Simulation summary

crystal	system	theory	remark	average initial-state chemical shift in Ga 1s binding energy for the 33 sites that are 4-fold coordinated by oxygen, referenced to the mean over all gallium sites [eV]	average initial-state chemical shift in Ga 1s binding energy for the 15 sites that are 5-fold coordinated by oxygen, referenced to the mean over all gallium sites [eV]
amorphous Ga-Zn oxide (Ga:Zn = 2:1)	48 Ga atoms, defect-free, quenched sample 5	DFT (r2SCAN)	not checked against measurements; a learned potential made the glass	0.01	-0.02